Computed values

1. In₂Cu intermetallic [P4/mmm, No. 123], P = 20 GPa: DFT (LDA) (remark: doubtful) average v_F 11.57 10⁵ m/s